With ωB97M-V/SMD//B3LYP-D4, we obtain for the second transition state for Si–O bond breaking in SiO2 etching by liquid water (cluster model SiF3-OSiF3) (3 further explicit waters, in pure water, associative path; at this point: H transfer) a Si–O(leaving group) Wiberg bond index of 0.61, an IAO atomic charge at the Si centre of 2.04 e and a net atomic charge of the leaving O from IAO population analysis of -1.03 e.
Calculations on the protonolysis reaction IrCl(CO)3(g) + CH3OH(g) → Ir(CH3O)(CO)3(g) + HCl(g) with PBE0-D3(BJ)//ωB97X-D3(BJ) (remark: the same calculation in ωB97M-V missed its lab check on transition metals' reaction enthalpies) yield an enthalpy change of the reaction at 298 K of 92.8 kJ mol⁻¹.